{"compound": "Cu(OH)F", "space_group": "P212121, no. 19", "method": "r2SCAN", "net moment [μB per atom]": 0.00}